{"compound": "PdNiTe4", "space_group": "P2/m", "method": "DFT (PBEsol)", "mean Te–neighbor distance (3 nearest neighbors) [Å]": 2.645}